Computed values

TlCu₇Ga₈O₁₆ (space group P1, #1) was studied in r²SCAN, where its density equals 5.97 g/cm³, its energy above competing phases equals 174 meV/atom and its cohesive energy equals 4.39 eV/atom.
Bi₄GeTe₇ (space group P-3m1, #164) was studied in r2SCAN+rVV10, where its density equals 7.42 g/cm³, its energy above competing phases equals 13 meV/atom and its cohesive energy equals 2.85 eV/atom. Experiment gives Bi4GeTe7 (P-3m1) a density of 7.638 g/cm³ (trigonal, calculated from lattice parameters).
eta-Ti₃N₂ was studied in r²SCAN, where its density equals 5.11 g/cm³, its energy above competing phases equals 11 meV/atom, its cohesive energy equals 6.38 eV/atom and its states at Fermi level equals 0.35 per eV per atom.
Within r²SCAN, La₃YO₆ (space group Ia-3, #206) is found to have a density of 5.70 g/cm³ and a cohesive energy of 7.00 eV/atom.